First-principles data

| compound | case | functional | magnetic moment within the Ga's atomic spheres (at 14.65 fs) [μB] | magnetic moment within the Ga's atomic spheres (at 27.32 fs) [μB] | magnetic moment within the Ga's atomic spheres (at 44.29 fs) [μB] | magnetic moment within the Ga's atomic spheres (at 62.57 fs) [μB] | magnetic moment within the Ga's atomic spheres (at 78.45 fs) [μB] | magnetic moment within the Ga's atomic spheres (at 98.88 fs) [μB] |
|---|---|---|---|---|---|---|---|---|
| clean GaSb(110) surface | recoil ejection of Ga from the surface, 1.58 nm² slab at 0 K, Ga launched at 5.505 eV along the outward normal from 0.77 Å below the top atom, 3 bonds to substrate Sb, single run | r²SCAN molecular dynamics | 0.00 | 0.00 | 0.15 | 0.00 | 0.00 | 0.00 |